Formula & Case & Functional & net atomic charge of As from Bader analysis, defect charge state +2 [e] & net atomic charge of As from Bader analysis, defect charge state 0 [e] & net atomic charge of As from Bader analysis, defect charge state -1 [e] \\
\hline
2H-tungsten diselenide & As$_{\mathrm{i}}$ center & r2SCAN+rVV10 & 0.59 & -0.22 & -0.26 \\